DFT results

orthorhombic K2TiPoS2 [#63] was studied in r2SCAN+rVV10, where its minimum titanium–sulfur bond distance d_min equals 2.39 angstrom, its minimum titanium–polonium bond distance d_min equals 2.67 angstrom and its minimum potassium–sulfur bond distance d_min equals 3.22 angstrom.
Within r2SCAN+U, monoclinic Na2AgPuBr6 [#14] is found to have a minimum silver–bromine bond distance d_min of 2.80 angstrom, a minimum plutonium–bromine bond distance d_min of 2.86 angstrom and a minimum sodium–bromine bond distance d_min of 2.99 angstrom.
Within DFT (r2SCAN), orthorhombic BaRhIn4 [#51] is found to have a minimum rhodium–indium bond distance d_min of 2.60 angstrom and a minimum barium–rhodium bond distance d_min of 3.41 angstrom.
Within DFT (r2SCAN), monoclinic Na4BiInO6 [#5] is found to have a minimum bismuth–oxygen bond distance d_min of 2.13 angstrom, a minimum indium–oxygen bond distance d_min of 2.20 angstrom and a minimum sodium–oxygen bond distance d_min of 2.31 angstrom.
Within DFT (r2SCAN), tetragonal Hf8Sn [#139] is found to have a Hf–Hf nearest-neighbor distance of 3.09 angstrom and a minimum hafnium–tin bond distance d_min of 3.15 angstrom.
Within r2SCAN+rVV10, triclinic C10H11ClO2 [#2] is found to have a minimum carbon–hydrogen bond distance d_min of 1.08 angstrom, a minimum carbon–oxygen bond distance d_min of 1.23 angstrom, a C–C nearest-neighbor distance of 1.37 angstrom and a minimum carbon–chlorine bond distance d_min of 1.80 angstrom.
cubic PbCrO3 [#221] was studied in r2SCAN+U, where its minimum chromium–oxygen bond distance d_min equals 1.93 angstrom and its minimum lead–oxygen bond distance d_min equals 2.73 angstrom.
cubic ZrNbFe2 [#225] was studied in DFT (r2SCAN), where its minimum niobium–iron bond distance d_min equals 2.71 angstrom and its minimum zirconium–iron bond distance d_min equals 2.71 angstrom.
orthorhombic Hf3Co6P5 [#59] was studied in DFT (r2SCAN), where its minimum cobalt–phosphorus bond distance d_min equals 2.17 angstrom and its minimum hafnium–phosphorus bond distance d_min equals 2.70 angstrom.
monoclinic Tl2Cu3RuF12 [#12] was studied in DFT (r2SCAN), where its minimum copper–fluorine bond distance d_min equals 1.89 angstrom, its minimum ruthenium–fluorine bond distance d_min equals 1.92 angstrom and its minimum thallium–fluorine bond distance d_min equals 2.81 angstrom.
CsAgTe [P-6m2] was studied in r2SCAN+rVV10, where its minimum silver–tellurium bond distance d_min equals 2.77 angstrom and its minimum cesium–silver bond distance d_min equals 3.91 angstrom.
KTlPaI6 [P-31c] was studied in r2SCAN+rVV10, where its minimum protactinium–iodine bond distance d_min equals 3.04 angstrom, its minimum thallium–iodine bond distance d_min equals 3.45 angstrom and its minimum potassium–iodine bond distance d_min equals 3.46 angstrom.
Within DFT (r2SCAN), Mn2CuGe2 [Pmma] is found to have a minimum manganese–germanium bond distance d_min of 2.42 angstrom and a Cu–Cu nearest-neighbor distance of 2.57 angstrom.
triclinic Li2Ag4P6O18·2H2O [#2] was studied in DFT (r2SCAN), where its minimum hydrogen–oxygen bond distance d_min equals 0.98 angstrom, its minimum phosphorus–oxygen bond distance d_min equals 1.48 angstrom, its minimum lithium–oxygen bond distance d_min equals 1.91 angstrom and its minimum silver–oxygen bond distance d_min equals 2.31 angstrom.
Within DFT (r2SCAN), monoclinic Cs2AmO2F4 [#12] is found to have a minimum americium–oxygen bond distance d_min of 1.76 angstrom, a minimum americium–fluorine bond distance d_min of 2.21 angstrom and a minimum cesium–fluorine bond distance d_min of 3.05 angstrom.
Zr2Te3Se [P-3m1] was studied in r2SCAN+rVV10, where its minimum zirconium–selenium bond distance d_min equals 2.71 angstrom and its minimum zirconium–tellurium bond distance d_min equals 2.90 angstrom.